Computed values

r²SCAN ΔSCF on r²SCAN+rVV10 geometries run on bare α-Al2O3(0001), surface Al atom (bonded to 3 O, and to N of the adsorbate; 0.3 Å above the adsorbate-free surface's top heavy atom; one of 2 alike) beside intact adsorbed Ta(NtBu)(NEt2)3, coverage 0.73 per nm² (remark: its lab check passed, but had no case like this; partly dissociated, with a bond stretched by over 18%) finished: ΔE_B(Al 2p3/2) relative to the substrate line = -1.04 eV, Al 2p3/2 core-level shift excluding final-state screening, relative to the same line of the substrate = -1.13 eV, screening component of the substrate-referenced aluminum 2p3/2 binding-energy shift = 0.09 eV